Calculated properties

Pb2CdSTe2 (space group P-3m1, no. 164) by PET-OMat-S (machine-learned potential) → formation energy per atom -0.40 eV/atom
AlB2-type MgB2 (space group P6/mmm) by DFT (PBEsol) → formation energy per atom -0.13 eV/atom [measured: formation enthalpy -13.3 kcal/mol, or -0.192 eV/atom (298 K)]
ordered CdS0.75Te0.25 (space group Pmn21, no. 31) by PET-OMat-S (machine-learned potential) → formation energy per atom -0.59 eV/atom
LaMo2Ge2C (space group P4/mmm) by DFT-LDA (remark: doubtful: it includes the strain energy of another functional's geometry) → formation energy per atom -0.40 eV/atom
Ba3La (space group Fm-3m, no. 225) by WC → formation energy per atom 0.11 eV/atom
Mg3Ni2Pd4Sb3 (space group Imm2, no. 44) by GAM → formation energy per atom -0.45 eV/atom
Zr4NiPd (space group I422) by hybrid DFT (HSE06) → formation energy per atom -0.39 eV/atom
Bi2AsS2 (space group C2/m) by DFT (PBEsol) → formation energy per atom -0.25 eV/atom
ordered In0.25Ga0.75Sb (space group I-42m, no. 121) by mBEEF → formation energy per atom -0.19 eV/atom
TiMnRhSi (space group F-43m, no. 216) by DFT-LDA → formation energy per atom -0.81 eV/atom
GeAs2STe3 (space group R3m, no. 160) by r2SCAN+rVV10 → formation energy per atom -0.05 eV/atom
In2BiAs (space group I-42d, no. 122) by rSCAN (remark: doubtful: it includes the strain energy of another functional's geometry) → formation energy per atom -0.21 eV/atom
NdNi4Ag (space group F-43m, no. 216) by PET-OMat-S (machine-learned potential) → formation energy per atom -0.22 eV/atom
MnPSe (space group Pmn21, no. 31) by MACE-MPA-0 (machine-learned potential) (remark: doubtful: it relaxed to a cell whose proportions differ from the given one's by over 8%) → formation energy per atom -0.33 eV/atom
Ca3In2Ga (space group Cmmm, no. 65) by DFT (PBEsol) → formation energy per atom -0.48 eV/atom
Zr2VCN (space group C2) by r2SCAN-L (remark: doubtful: it includes the strain energy of another functional's geometry) → formation energy per atom -0.97 eV/atom